PET-MAD-S 1.6 (machine-learned potential) gives Sb replacing Ge in HfRu2Ge (space group No. 225) (1 in 8) a substitutional energy of 0.50 eV. vdW-DF-cx predicts that the (10-10) face of Au3Bi5Sb (space group No. 157) (17.6 Å film) has a mean density of states in a window of roughly ±0.2 eV centred on E_F of 0.494 states/eV per atom. DFT-HSE06 gives P replacing Ge (next to 4 Pt) in Ti4Pt3NiGe4 (space group No. 38) (1 in 8) (remark: doubtful: it includes the strain energy of another functional's geometry) a substitutional energy of 0.47 eV. DFT-HSE06 predicts that SrMgGaGe2 (space group No. 119) has a theoretical VBM–CBM gap of 0.00 eV.